Calculated properties

Task: estimate the a collision-limit estimate on ωB97M-V//PBE0-D3(BJ) result for the gas-phase reaction [GaH2(OH)]2 → 2 GaH2(OH) (remark: not checked against measurements).
Answer: log10(k∞,max/s⁻¹) at 200 °C -0.6, log10(k∞,max/s⁻¹) at 300 °C 2.8 and log10(k∞,max/s⁻¹) at 400 °C 5.1

Task: estimate the a collision-limit estimate on r2SCAN-D4//PBE0-D3(BJ) result for the gas-phase reaction In(nBu)Cl2 → InCl2 + nBu (remark: not checked against measurements).
Answer: log10(k∞,max/s⁻¹) at 200 °C -5.2, log10(k∞,max/s⁻¹) at 300 °C -0.8 and log10(k∞,max/s⁻¹) at 400 °C 2.3

Q: What does a collision-limit estimate on ωB97M(2)//PBE0-D3(BJ) give for the gas-phase reaction PCl2(SMe) → PCl2 + SMe (remark: not checked against measurements)?
A: The log10(k∞,max/s⁻¹) at 200 °C is -10.2, the log10(k∞,max/s⁻¹) at 300 °C is -5.1 and the log10(k∞,max/s⁻¹) at 400 °C is -1.6.

Task: estimate the a collision-limit estimate on CCSD(T)//PBE0-D3(BJ) result for the gas-phase reaction TaCl4(NH2) → TaCl3(NH2) + Cl (remark: not checked against measurements).
Answer: log10(k∞,max/s⁻¹) at 200 °C -23.8, log10(k∞,max/s⁻¹) at 300 °C -16.5 and log10(k∞,max/s⁻¹) at 400 °C -11.4

Task: estimate the a collision-limit estimate on ωB97M-V//PBE0-D3(BJ) result for the gas-phase reaction Hf(NMe2)3(OMe) → Hf(NMe2)2(OMe) + NMe2 (remark: not checked against measurements).
Answer: log10(k∞,max/s⁻¹) at 200 °C -22.7, log10(k∞,max/s⁻¹) at 300 °C -15.2 and log10(k∞,max/s⁻¹) at 400 °C -10.0

Task: estimate the a collision-limit estimate on ωB97M(2)//PBE0-D3(BJ) result for the gas-phase reaction SiF3(OH) → SiF3 + OH (remark: not checked against measurements).
Answer: log10(k∞,max/s⁻¹) at 200 °C -45.9, log10(k∞,max/s⁻¹) at 300 °C -34.8 and log10(k∞,max/s⁻¹) at 400 °C -27.0

Task: estimate the a collision-limit estimate on PBE0-D3(BJ) result for the gas-phase reaction RuF5 → RuF4 + F (remark: not checked against measurements).
Answer: log10(k∞,max/s⁻¹) at 200 °C -10.1, log10(k∞,max/s⁻¹) at 300 °C -5.4 and log10(k∞,max/s⁻¹) at 400 °C -2.1

Q: What does a collision-limit estimate on ωB97M-V//PBE0-D3(BJ) give for the gas-phase reaction [WCl5]2 → 2 WCl5 (remark: not checked against measurements; a ground state's spin is unsure; spin-orbit coupling is treated only roughly)?
A: The log10(k∞,max/s⁻¹) at 200 °C is 11.7 and the log10(k∞,max/s⁻¹) at 300 °C is 13.0.

Task: estimate the a collision-limit estimate on ωB97M-V//PBE0-D3(BJ) result for the gas-phase reaction [AlMe2(OMe)]2 → 2 AlMe2(OMe) (remark: not checked against measurements).
Answer: log10(k∞,max/s⁻¹) at 200 °C -6.5, log10(k∞,max/s⁻¹) at 300 °C -1.9 and log10(k∞,max/s⁻¹) at 400 °C 1.3

Q: What does a collision-limit estimate on CCSD(T)//PBE0-D3(BJ) give for the gas-phase reaction IrCl → Ir + Cl (remark: not checked against measurements; spin-orbit coupling is treated only roughly)?
A: The log10(k∞,max/s⁻¹) at 200 °C is -19.5, the log10(k∞,max/s⁻¹) at 300 °C is -13.5 and the log10(k∞,max/s⁻¹) at 400 °C is -9.2.

Q: What does a collision-limit estimate on CCSD(T)//PBE0-D3(BJ) give for the gas-phase reaction TaF5(C2H4) → TaF5 + C2H4 (remark: not checked against measurements)?
A: The log10(k∞,max/s⁻¹) at 200 °C is 12.8.

Q: What does a collision-limit estimate on CCSD(T)//PBE0-D3(BJ) give for the gas-phase reaction SnMe3(GeH3) → SnMe3 + GeH3 (remark: not checked against measurements)?
A: The log10(k∞,max/s⁻¹) at 200 °C is -12.2, the log10(k∞,max/s⁻¹) at 300 °C is -6.9 and the log10(k∞,max/s⁻¹) at 400 °C is -3.2.

Q: What does a collision-limit estimate on CCSD(T)//PBE0-D3(BJ) give for the gas-phase reaction [Lu(OH)3]2 → 2 Lu(OH)3 (remark: not checked against measurements)?
A: The log10(k∞,max/s⁻¹) at 200 °C is -14.2, the log10(k∞,max/s⁻¹) at 300 °C is -8.5 and the log10(k∞,max/s⁻¹) at 400 °C is -4.5.

Task: estimate the a collision-limit estimate on ωB97M-V//PBE0-D3(BJ) result for the gas-phase reaction CoCp(CO)(N2) → CoCp(CO) + N2 (remark: not checked against measurements; unsure, as CCSD(T) disagrees; a ground state's spin is unsure; at the collision or kT/h limit).
Answer: log10(k∞,max/s⁻¹) at 200 °C 13.0, log10(k∞,max/s⁻¹) at 300 °C 13.1 and log10(k∞,max/s⁻¹) at 400 °C 13.1

Task: estimate the a collision-limit estimate on CCSD(T)//PBE0-D3(BJ) result for the gas-phase reaction AsH2(OH) → AsH2 + OH (remark: not checked against measurements).
Answer: log10(k∞,max/s⁻¹) at 200 °C -17.3, log10(k∞,max/s⁻¹) at 300 °C -11.3 and log10(k∞,max/s⁻¹) at 400 °C -7.0

Task: estimate the a collision-limit estimate on ωB97M-V//PBE0-D3(BJ) result for the gas-phase reaction [Al(NH2)3]2 → 2 Al(NH2)3 (remark: not checked against measurements; a structure keeps a stray imaginary mode).
Answer: log10(k∞,max/s⁻¹) at 200 °C -4.4, log10(k∞,max/s⁻¹) at 300 °C -0.4 and log10(k∞,max/s⁻¹) at 400 °C 2.5

Task: estimate the a collision-limit estimate on ωB97M(2)//PBE0-D3(BJ) result for the gas-phase reaction PMe2Br → PMe2 + Br (remark: not checked against measurements).
Answer: log10(k∞,max/s⁻¹) at 200 °C -16.0, log10(k∞,max/s⁻¹) at 300 °C -10.3 and log10(k∞,max/s⁻¹) at 400 °C -6.4

Q: What does a collision-limit estimate on ωB97M-V//PBE0-D3(BJ) give for the gas-phase reaction TaCl4(NHtBu) → TaCl4 + NHtBu (remark: not checked against measurements)?
A: The log10(k∞,max/s⁻¹) at 200 °C is -15.4, the log10(k∞,max/s⁻¹) at 300 °C is -9.3 and the log10(k∞,max/s⁻¹) at 400 °C is -5.0.

Q: What does a collision-limit estimate on r2SCAN-D4//PBE0-D3(BJ) give for the gas-phase reaction Cu(dmap) → Cu + dmap (dmap: 1-dimethylamino-2-propoxo) (remark: not checked against measurements)?
A: The log10(k∞,max/s⁻¹) at 200 °C is -13.6, the log10(k∞,max/s⁻¹) at 300 °C is -8.2 and the log10(k∞,max/s⁻¹) at 400 °C is -4.5.

Q: What does a collision-limit estimate on r2SCAN-D4//PBE0-D3(BJ) give for the gas-phase reaction ZrCl3(NHMe) → ZrCl3 + NHMe (remark: not checked against measurements)?
A: The log10(k∞,max/s⁻¹) at 200 °C is -23.1, the log10(k∞,max/s⁻¹) at 300 °C is -15.8 and the log10(k∞,max/s⁻¹) at 400 °C is -10.7.

Task: estimate the a collision-limit estimate on ωB97M(2)//PBE0-D3(BJ) result for the gas-phase reaction [Mg(SMe)2]2 → 2 Mg(SMe)2 (remark: not checked against measurements).
Answer: log10(k∞,max/s⁻¹) at 200 °C -2.9, log10(k∞,max/s⁻¹) at 300 °C 1.0 and log10(k∞,max/s⁻¹) at 400 °C 3.7

Task: estimate the a collision-limit estimate on r2SCAN-D4//PBE0-D3(BJ) result for the gas-phase reaction [ZnClBr]2 → 2 ZnClBr (remark: not checked against measurements).
Answer: log10(k∞,max/s⁻¹) at 200 °C 7.0, log10(k∞,max/s⁻¹) at 300 °C 8.8 and log10(k∞,max/s⁻¹) at 400 °C 10.1

Q: What does a collision-limit estimate on ωB97M(2)//PBE0-D3(BJ) give for the gas-phase reaction BCl3(thf) → BCl3 + THF (thf: tetrahydrofuran) (remark: not checked against measurements)?
A: The log10(k∞,max/s⁻¹) at 200 °C is 10.3, the log10(k∞,max/s⁻¹) at 300 °C is 11.7 and the log10(k∞,max/s⁻¹) at 400 °C is 12.7.

Task: estimate the a collision-limit estimate on r2SCAN-D4//PBE0-D3(BJ) result for the gas-phase reaction Ru(tBu-amd)2(CO)2 → Ru(tBu-amd)(CO)2 + tBu-amd (tBu-amd: N,N'-di-tert-butylacetamidinato) (remark: not checked against measurements).
Answer: log10(k∞,max/s⁻¹) at 200 °C -9.4, log10(k∞,max/s⁻¹) at 300 °C -3.7 and log10(k∞,max/s⁻¹) at 400 °C 0.4

Q: What does a collision-limit estimate on CCSD(T)//PBE0-D3(BJ) give for the gas-phase reaction AlHMe2 → AlHMe + Me (remark: not checked against measurements)?
A: The log10(k∞,max/s⁻¹) at 200 °C is -19.9, the log10(k∞,max/s⁻¹) at 300 °C is -13.3 and the log10(k∞,max/s⁻¹) at 400 °C is -8.6.

Task: estimate the a collision-limit estimate on PBE0-D3(BJ) result for the gas-phase reaction Zr(nPr)(NMe2)3 → Zr(NMe2)3 + nPr (remark: not checked against measurements).
Answer: log10(k∞,max/s⁻¹) at 200 °C -10.7, log10(k∞,max/s⁻¹) at 300 °C -5.3 and log10(k∞,max/s⁻¹) at 400 °C -1.6

Q: What does a collision-limit estimate on r2SCAN-D4//PBE0-D3(BJ) give for the gas-phase reaction HfCl(NMe2)3 → Hf(NMe2)3 + Cl (remark: not checked against measurements)?
A: The log10(k∞,max/s⁻¹) at 200 °C is -42.7, the log10(k∞,max/s⁻¹) at 300 °C is -32.2 and the log10(k∞,max/s⁻¹) at 400 °C is -24.9.

Task: estimate the a collision-limit estimate on r2SCAN-D4//PBE0-D3(BJ) result for the gas-phase reaction SiF3I → SiF3 + I (remark: not checked against measurements).
Answer: log10(k∞,max/s⁻¹) at 200 °C -18.1, log10(k∞,max/s⁻¹) at 300 °C -12.1 and log10(k∞,max/s⁻¹) at 400 °C -7.8

Task: estimate the a collision-limit estimate on ωB97M(2)//PBE0-D3(BJ) result for the gas-phase reaction HfCl2(NMe2)2 → HfCl(NMe2)2 + Cl (remark: not checked against measurements).
Answer: log10(k∞,max/s⁻¹) at 200 °C -41.7, log10(k∞,max/s⁻¹) at 300 °C -31.5 and log10(k∞,max/s⁻¹) at 400 °C -24.3

Task: estimate the a collision-limit estimate on ωB97M(2)//PBE0-D3(BJ) result for the gas-phase reaction Cr(CO)5(PF3) → Cr(CO)4(PF3) + CO (remark: not checked against measurements).
Answer: log10(k∞,max/s⁻¹) at 200 °C -3.6, log10(k∞,max/s⁻¹) at 300 °C 0.2 and log10(k∞,max/s⁻¹) at 400 °C 2.8

Q: What does a collision-limit estimate on r2SCAN-D4//PBE0-D3(BJ) give for the gas-phase reaction AlBr3(OMe2) → AlBr3 + Me2O (remark: not checked against measurements)?
A: The log10(k∞,max/s⁻¹) at 200 °C is 4.2, the log10(k∞,max/s⁻¹) at 300 °C is 6.6 and the log10(k∞,max/s⁻¹) at 400 °C is 8.3.

Task: estimate the a collision-limit estimate on PBE0-D3(BJ) result for the gas-phase reaction B(NMe2)(OH)2 → B(OH)2 + NMe2 (remark: not checked against measurements).
Answer: log10(k∞,max/s⁻¹) at 200 °C -32.3, log10(k∞,max/s⁻¹) at 300 °C -23.3 and log10(k∞,max/s⁻¹) at 400 °C -17.0